DFT results

| Compound | Case | Functional | Remark | Energy required for removal at the least strongly held site found, any ligands being taken from the surface [eV] |
|---|---|---|---|---|
| hexagonal 4H-SiC(11-20), initially bare, with O adsorbed at 7.5 per nm² | removal of one surface atom as CO2(g), cell area 1.07 nm² | r²SCAN+rVV10 | not checked against measurements; a rebuilt layer, which a real surface needn't reach; an upper bound | 5.55 |
| clean GaAs(110) surface after uptake of 13.3 O atoms/nm² | removal of one surface atom as AsO(g), cell area 1.35 nm² | r²SCAN+rVV10 | not checked against measurements; a rebuilt layer, which a real surface needn't reach; an upper bound | 4.93 |
| initially unpassivated rhodium (111) surface with chlorine adsorbed to an areal density of 12.1 atoms/nm² | removal of one surface atom as RhCl2(g), cell area 0.75 nm² | r²SCAN+rVV10 | not checked against measurements; a rebuilt layer, which a real surface needn't reach; an upper bound; r2SCAN+rVV10's magnetism here may be an artefact | 2.72 |
| initially unpassivated copper (100) surface with fluorine adsorbed to an areal density of 7.9 atoms/nm² | removal of one surface atom as CuF2(g), cell area 1.01 nm² | rev-vdW-DF2//r²SCAN+rVV10 | not checked against measurements; an upper bound | 3.34 |
| pristine Nb(110) surface | removal of one surface atom as Nb(g), cell area 0.92 nm² | r²SCAN+rVV10 | not checked against measurements; an upper bound | 8.08 |
| initially clean (1-102) facet of α-phase Al2O3 with HF adsorbed to a surface density of 12.3 × 10¹⁴ molecules/cm² | removal of one surface atom as H2O(g), cell area 1.22 nm² | rev-vdW-DF2//r²SCAN+rVV10 | not checked against measurements; a rebuilt layer, which a real surface needn't reach; an upper bound | 0.80 |
| GaN(10-10), with one OH on each top Ga and one H on each top N, after replacing 4.1 OH per nm² by Cl | removal of one surface atom as GaCl3(g), 0.99 nm² cell | RPBE//r²SCAN+rVV10 | not checked against measurements; an upper bound | 4.05 |
| Ge(111) terminated with 1 ML H (one per top Ge atom) and carrying an extra 3.2 H/nm² | removal of one surface atom as GeH3(g), cell area 1.25 nm² | rev-vdW-DF2//r²SCAN+rVV10 | not checked against measurements; a rebuilt layer, which a real surface needn't reach; an upper bound | 2.41 |